Calculated properties

* Mo (Im-3m), ordered alloy with Nb on 1 of 16 Mo sites, neutral Mo15Nb cell of symmetry Pm-3m, in tension along [100], other stresses relaxed: r²SCAN (remark: not checked against measurements; earlier instabilities weren't tested) ideal tensile strength (first peak of the true stress) 31.0 GPa, engineering tensile strain at the peak stress 12.5 %